First-principles data

r2SCAN on HSE06 geometries predicts that Li on Ga's site next to Zr on Ga's site in beta-Ga2O3 in C2/m (charge +1, spin 1, on the Ga site with 4 O at a mean 1.84 Å and the Ga site with 6 O at a mean 2.00 Å, about C1 symmetry, nucleus: Ga with 4 O at 1.81 to 1.89 Å, 3.54 Å from the atom with the most spin) (remark: the isotropic part lacks core polarization; in a test radical the isotropic part was over 25% off the all-electron value) has an isotropic ⁶⁹Ga hyperfine coupling a of -41.2 MHz and an axial ⁶⁹Ga hyperfine coupling b (A∥ = a + 2b) of 0.72 MHz.
PBEsol on r2SCAN geometries gives Si on the Mo site in dimolybdenum carbide in No. 60 (remark: not checked against measurements) a solution energy (against bulk Si and bulk Mo) of 1.76 eV.
r²SCAN predicts that a pair made of Sr on the La site and Sr on the La site in rhombohedral LAO (charge 0) (remark: such values missed their lab check) has an initial-state O 1s binding-energy shift from the perfect crystal (one atom 4.4 Å from the defect's centre) of 0.27 eV, an initial-state O 1s binding-energy shift from the perfect crystal (one atom 5.5 Å from the defect's centre) of 0.24 eV, an initial-state O 1s binding-energy shift from the perfect crystal (one atom 5.6 Å from the defect's centre) of 0.24 eV and an initial-state O 1s binding-energy shift from the perfect crystal (one atom 6.4 Å from the defect's centre) of 0.23 eV.
r²SCAN predicts that a pair made of C on the Al site and Ga on the Al site in alpha-aluminum oxide (in its lowest form at each charge) (remark: the supercell may bias an open shell's anisotropy; not checked against measurements) has a lowest principal value of the elastic dipole (positive if it expands the crystal) (charge +3, Fermi level at the valence band top) of 1.0 eV, a middle principal value of the elastic dipole (positive if it expands the crystal) (charge +3, Fermi level at the valence band top) of 2.6 eV and a highest principal value of the elastic dipole (positive if it expands the crystal) (charge +3, Fermi level at the valence band top) of 34.4 eV.
r2SCAN+rVV10 predicts that initially bare (110)-oriented rutile GeO2 after a surface uptake of 1.9 × 10¹⁴ HCl/cm² (1.07 nm² cell) (remark: sensitive to the slab's thickness) has a number of broken back bonds in the cell of 0.
LAK on r2SCAN geometries gives an O atom (bonded to 1 In and 3 Zn; 3.92 Å from the defect) at an O vacancy with one H 4.6 Å away (charge -1; as H on metal; the missing O was bonded to 3 In and 1 Zn; the metals nearest to the vacant site are In at 1.7 Å, In at 2.3 Å, In at 2.5 Å, In at 2.5 Å and Zn at 3.5 Å) in amorphous In-Zn oxide (In:Zn = 1:1) (remark: such values missed their lab check; a learned potential made the glass; it may ionize in a larger cell; metals trap two of the electrons, and in HSE06 such forms are almost never as stable as charge +1; the sign means little, as η is near 1) a quadrupole coupling C_Q of ¹⁷O of -2.38 MHz.
ωB97M-V//ωB97X-D3(BJ) gives the gas-phase dissociative electron attachment e⁻ + Co(acac)(C4H6) → Co(acac)⁻ + 1,3-C4H6 (acac: acetylacetonato, ligand: butadiene) (remark: not checked against measurements; spin-contaminated) a thermochemical threshold energy at 0 K of 1.57 eV.
G0W0@ωB97X-D3(BJ)//ωB97X-D3(BJ) predicts that gaseous Ga(OAc)2 (name: bis(acetato)gallium) (remark: not checked against measurements) has a binding energy of occupied level 13 (counted from the highest, with levels of like energy grouped) of 16.4 eV, a binding energy of occupied level 14 (counted from the highest, with levels of like energy grouped) of 16.7 eV, a binding energy of occupied level 15 (counted from the highest, with levels of like energy grouped) of 18.5 eV, a binding energy of occupied level 16 (counted from the highest, with levels of like energy grouped) of 19.0 eV, a binding energy of occupied level 17 (counted from the highest, with levels of like energy grouped) of 24.4 eV and a binding energy of occupied level 18 (counted from the highest, with levels of like energy grouped) of 24.5 eV.
HSE06 predicts that Sc on Ga's site next to a vacancy of Ga in wurtzite GaN in P63mc (charge -2, spin 1/2, about C1 symmetry, nucleus: N with 4 Ga at 1.95 to 1.96 Å, 2.97 Å from the atom with the most spin, the higher in isotropic coupling's size of 2 such) has a principal ¹⁴N hyperfine value (smallest in size) of 2.87 MHz, a principal ¹⁴N hyperfine value (middle in size) of 2.88 MHz, a principal ¹⁴N hyperfine value (largest in size) of 8.89 MHz and a core-polarization part of the isotropic ¹⁴N hyperfine coupling of -1.87 MHz.
r2SCAN ΔSCF on r2SCAN+rVV10 geometries gives a Cl atom (bonded to Ta) of intact adsorbed TaCl5 on bare AlN (10-10) substrate (coverage 1.08 per nm²) (remark: not checked against measurements; partly dissociated, with a bond stretched by over 18%; at best metastable, as a reacted form is lower) a core-level Cl 2p3/2 binding-energy shift (relative to Cl bonded to Ta in gaseous TaCl5, a mean over 5 such atoms) of -2.76 eV, an initial-state part of the Cl 2p3/2 shift (relative to Cl bonded to Ta in gaseous TaCl5, a mean over 5 such atoms) of -1.48 eV and a final-state (screening) part of the Cl 2p3/2 shift (relative to Cl bonded to Ta in gaseous TaCl5, a mean over 5 such atoms) of -1.28 eV.
r2SCAN+rVV10 gives the band of the bend of OH bonded to two Zn (the lower in wavenumber of 2 such; one mode per cell) at the reacting site after the step O-H* + HfCl4 → O-HfCl3* + HCl on amorphous InGaZnO4 with 6.9 OH/nm² (1.2 nm² cell) (remark: not checked against measurements; one small patch, and a learned potential made the glass; the product may have lower forms) an infrared intensity (per cell, field normal to the surface) of 0.3 km/mol.
r2SCAN+rVV10 gives the reaction Si-O + HCl → Si-Cl + H-O of one molecule with one Si-O bond in H-containing amorphous SiOCN (11 at.% H, simulated as Si40O40N18C10H14) (at one 1.6 Å bond picked as typical, with the attacked Si bonded to 4 O, and the leaving O to 2 Si at an angle of 142° to the bond) (remark: this method missed its lab check on reaction energies; the glass is a bond-switching model; the attacked bond doesn't fully break) a reaction energy (from the free gas and the empty glass, negative if favourable) of 1.53 eV.
r2SCAN+rVV10 predicts that the band of the O-H stretch of weakly hydrogen-bonded OH bonded to two Hf (one mode per cell) at the reacting site before the step O-H* + O-HfCl3* → (O)2HfCl2* + HCl (earlier: HfCl4 binds at O-H and loses Cl as HCl; one surface proton had also moved) on hydroxylated m-HfO2(001) surface at a bridging OH coverage of 7.6 nm⁻² (1.1 nm² cell) has a mean length of the stretching bonds of 0.965 Å, a Cartesian force constant between the bond's two atoms (along the bond) of 47.6 eV/Å² and a hydrogen-bond length from H to Cl of 2.62 Å.
r²SCAN gives zinc-doped GaAlAs2 (P-4m2) containing 6.8×10²⁰ cm⁻³ of substitutional Zn_Al (6.25% of that sublattice) (ordered alloy, periodic array of neutral dopants, at the undoped r2SCAN lattice, no spin-orbit coupling) (remark: not checked against measurements) a shift of the valence band edge on doping (aligned at the host's cores) of 0.097 eV, a spectral weight kept by the valence band edge of 96 %, a share of the valence band edge on Zn of 2.2 %, a shift of the conduction band edge on doping (aligned at the host's cores) of 0.042 eV, a spectral weight kept by the conduction band edge of 99 % and a share of the conduction band edge on Zn of 0.3 %.
HSE06 on r2SCAN geometries gives an O atom (bonded to 4 In; 2.99 Å from the defect) at an O vacancy (charge +2; the missing O was bonded to 4 In; nearest metals In at 2.1 Å, In at 2.3 Å, In at 2.6 Å, In at 2.7 Å and In at 3.3 Å) in amorphous In2O3 (remark: such values missed their lab check; a learned potential made the glass) a quadrupole coupling C_Q of ¹⁷O of -2.73 MHz.
ωB97M-V//ωB97X-D3(BJ) gives an intermediate of the gas-phase ligand exchange NiH(tmeda)Cl + BH3 → NiH2(tmeda) + BH2Cl (triplet, with both the old and the new bonds; tmeda: tetramethylethylenediamine) (remark: not checked against measurements; a ground state's spin is unsure) an enthalpy at 298 K relative to the separated reactants of -87.9 kJ/mol.
detailed balance with unit sticking on optB88-vdW//rev-vdW-DF2 predicts that HI adsorbed on the Pt(111) surface (remark: the same calculation in rev-vdW-DF2 missed its lab check on binding energies; some starts fell apart, so it may be short-lived) has a log10 of the desorption rate constant in s⁻¹ (200 °C) of 7.3, a log10 of the desorption rate constant in s⁻¹ (300 °C) of 8.5 and a log10 of the desorption rate constant in s⁻¹ (400 °C) of 9.3.
optB88-vdW on rev-vdW-DF2 geometries gives an ordered monolayer of the carboxylic acid C13H10O2 (R-COOH → RCOO* + H*, R = biphenyl-4-yl, H* on a surface anion) on bare rutile TiO2(110) (5.23 molecules per nm², 2 per cell) (remark: not checked against measurements; sensitive to the slab's thickness; not every molecule is bonded to the surface; protons moved, so the layer isn't quite the equation's product) a reaction energy per molecule (from the uncoated surface and the gas, negative if favourable) of -2.40 eV.
RPBE//rev-vdW-DF2 predicts that CH3CH(CH3)OH* → CH3C(CH3)OH* + H* on acac-precovered Rh(111) (1.9 acac/nm²) (1.57 nm² cell, acac: acetylacetonate) (remark: the barrier may be too high, as the path starts above the reactants' lowest state; the clean surface's cell may differ in width) has an energy of the transition state less that on the clean surface, both relative to the gas of 0.50 eV.
r2SCAN on PBEsol geometries predicts that randomly placed Al atoms on Co sites in CoAl in Pm-3m (11.8 per 100 lattice sites, or 24% of the Co sites, begun with parallel moments) (remark: this functional tends to overestimate metals' moments) has a mean size of an atom's magnetic moment of 0.25 μB and a largest size of an atom's magnetic moment of 0.92 μB.
r²SCAN gives the 13 O atoms (those within 4 Å of the defect) at an O vacancy holding one H (charge +1; as H on metal; the missing O was bonded to 3 Ga; nearest metals Ga at 1.9 Å, Ga at 2.3 Å, Ga at 2.7 Å, Ga at 2.9 Å and Ga at 2.9 Å) in amorphous In-Ga-O with In:Ga = 1:2 (remark: not checked against measurements; a learned potential made the glass; without the cell's charged background, about 0.2 eV higher per unit of positive charge) a mean initial-state O 1s binding-energy shift (relative to the same atoms without the defect) of 0.06 eV.
HISS gives H_i near the SiO2/4H-SiC(11-20) interface (0.1 Å into the amorphous SiO2 from interface 1, bonded to 1 C at charge +1, bonded to 2 Si at charge -1, Fermi level at the VBM of 4H-SiC, against H2 molecules) (remark: one site in one model; not checked against measurements) a formation energy (charge +1) of -0.64 eV and a formation energy (charge 0) of 1.58 eV.
rev-vdW-DF2 predicts that an ordered monolayer of the phosphonic acid C11H26NO3P (R-PO(OH)2 → RPO3H* + ½ H2, R = 11-aminoundecyl) on bare TiN(100) (remark: this kind of calculation missed its lab check) has a packing density with the lowest energy per molecule (out of 3.2, 3.74 and 4.48) of 4.48 molecules/nm².
rev-vdW-DF2 predicts that an ordered monolayer of the phosphonic acid C10H6F17O3P (R-PO(OH)2 → RPO3* + H2, R = 1H,1H,2H,2H-perfluorodecyl) on (110) face of bare tantalum (3.26 molecules per nm², 1 per cell) (remark: not checked against measurements) has a reaction energy per molecule (from the uncoated surface and the gas, negative if favourable) of -4.78 eV, a reaction energy per area (from the uncoated surface and the gas, negative if favourable) of -15.6 eV/nm² and a work function of the uncoated surface of 4.95 eV.